With anisotropic Eliashberg theory in r2SCAN, we obtain for Sc5Se4S (R-3m) (spin-orbit: if heavy) a superconducting temperature by anisotropic Eliashberg theory in r2SCAN, with any correction for spin-orbit coupling of 1.5 K.